DFT results

At the rev-vdW-DF2 level, SiI(CH3)2* → SiICH3* + CH3* on Cu(111) (remark: not checked against measurements; an adsorbate has partly split) shows a ΔE_r (each adsorbed species calculated separately) of 3.01 eV.